Simulation summary

baddeleyite-type hafnium(IV) oxide, iron incorporated on the hafnium sublattice, charge +1, spin 5/2, about C1 symmetry, nucleus: O with 3 Hf at 2.04 to 2.17 Å, 4.01 Å from the atom with the most spin by PBEsol on HSE06 geometries (remark: not a gapped ground state in this method) → a_iso(¹⁷O) -1.43 MHz, ¹⁷O axial hyperfine parameter b with A∥ = a + 2b -2.56 MHz, nuclear quadrupole coupling constant of ¹⁷O 1.14 MHz, spin density integrated over the atom's Voronoi cell 0.078 electrons
low quartz (silicon(IV) oxide), arsenic–vacancy defect pair (As_Si–V_O), charge 0, spin 1/2, about C1 symmetry, nucleus: O with 1 Si at 1.60 Å and 1 As at 1.78 Å, 4.56 Å from the atom with the most spin by r²SCAN on HSE06 geometries (remark: in a test radical the isotropic part was over 25% off the all-electron value) → a_iso(¹⁷O) -102 MHz, ¹⁷O axial hyperfine parameter b with A∥ = a + 2b -12.6 MHz